Calculated properties

CoCuGaSb (space group No. 26), -1% equibiaxial strain in (001) / GGA-PBEsol / volume: 15.0 Å³/atom
InB3N4 (space group Pm) / rev-vdW-DF2 / volume: 8.8 Å³/atom